DFT results

[r2SCAN] tetragonal PtAu₂Zn in No. 99, zinc-site nickel, on 1 of 8 sublattice sites: a = 2.890 angstrom, lattice parameter c = 7.567 angstrom, average distance from the dopant site to its 12 nearest neighbors = 2.715 angstrom, ΔV/V (per-atom volumes) = -0.600 %
[rMS-RPBEl] tetragonal LaSc₅Rh₄ in No. 123, (110) slab, slab thickness = 9.1 Å: N(E) within ~0.2 eV of EF = 0.807 states/eV per atom
[r2SCAN] trigonal ordered Cd₀.₆₂₅Hg₀.₃₇₅S in No. 156, sulfur-site iodine (site 3 of 8), on 1 of 24 sublattice sites (remark: doubtful): calculated largest eigenvalue gap in the neighborhood of the Fermi level = 0.455 eV
[HSE06] BaCaZn, (110) film, about 11 Å thick: calculated band-gap energy = 0.00 eV
[WC] monoclinic Ba₂AuS₃ in No. 12: N(E) within ~0.4 eV of EF = 0.099 states/eV per atom
[r2SCAN] Ta2Te3, Se substituting for Te (site 1 of 3) in a sheet, 1 in 18: ΔE_sub = -0.70 eV
[HSE06] orthorhombic In₄NP₃ in No. 38: calculated ε(lowest unoccupied) − ε(highest occupied) = 0.055 eV
[HSEsol] AlSiP3 in Pnma, (100) surface, 8.8 Å film (remark: doubtful: it includes the strain energy of another functional's geometry): specific surface energy = 0.90 J m-2
[r2SCAN] cadmium silicon phosphide chalcopyrite: Voigt–Reuss–Hill shear modulus = 42.57 GPa, Hill-averaged Young's modulus = 109.1 GPa, elastic modulus C11 = 127.0 GPa, elastic modulus C12 = 58.69 GPa, elastic modulus C13 = 66.74 GPa, elastic modulus C33 = 109.6 GPa
[r2SCAN] orthorhombic Ru₄Ni in No. 71, (010) slab, slab thickness = 7.4 Å: WF = 5.00 eV
[PBEsol] tetragonal Sc₃Ru₂Pt in No. 123 (remark: without LO-TO splitting): highest optical phonon frequency at Γ = 325 cm^-1
[HSE06] Co2PtNi2Al5 in P4/mmm, (101) surface, 5.5 Å film (remark: doubtful: it includes the strain energy of another functional's geometry): specific surface energy = 1.85 J m-2